r2SCAN meta-GGA gives TaVAl (Imma, no. 74) a net magnetic moment μ of 0.00 μ_B/atom.
r2SCAN meta-GGA gives Ce₂Mn₃Cu₉As₇ (P6̄, no. 174) a net magnetic moment μ of 0.00 μ_B/atom.
r2SCAN+rVV10 predicts that V₃Te₄Se₂ (C2/m, no. 12) (remark: the magnetic order is undecided) has a net magnetic moment μ of 0.51 μ_B/atom.
r2SCAN meta-GGA gives Fe₄Pt (I4/mmm, no. 139) a net magnetic moment μ of 2.43 μ_B/atom.
r2SCAN+rVV10 predicts that In8SbP7 (F-43m) has a net magnetic moment μ of 0.00 μ_B/atom.
r2SCAN meta-GGA gives Zr₄CuGe (I422, no. 97) a net magnetic moment μ of 0.00 μ_B/atom.
r2SCAN+U predicts that Nd2Ti2O7 (P21) (remark: 4f moments left out) has a net magnetic moment μ of 0.00 μ_B/atom.
r2SCAN meta-GGA gives CaZnPb (P6₃/mmc, no. 194) a net magnetic moment μ of 0.00 μ_B/atom.
r2SCAN meta-GGA gives GeSeS (P21/c) a net magnetic moment μ of 0.00 μ_B/atom.
HSE06 hybrid DFT gives FeSi-type RuSi (P213) a net magnetic moment μ of 0.00 μ_B/atom.
r2SCANh predicts that SrO₂ (Immm, no. 71) has a net magnetic moment μ of 0.00 μ_B/atom.
DFT (PBEsol) predicts that Ag₂CuAsSe₄ (I4̄, no. 82) has a net magnetic moment μ of 0.00 μ_B/atom.
r2SCAN meta-GGA gives Ti₈C₃N₂ (R3̄m, no. 166) a net magnetic moment μ of 0.00 μ_B/atom.
r2SCAN meta-GGA gives LaRu₂Ge₂ (I4/mmm, no. 139) a net magnetic moment μ of 0.00 μ_B/atom.
r2SCAN+U gives CuV₃O₈ (P1̄, no. 2) a net magnetic moment μ of 0.00 μ_B/atom.
r2SCAN meta-GGA predicts that ScPt₂B (P6₂22, no. 180) has a net magnetic moment μ of 0.00 μ_B/atom.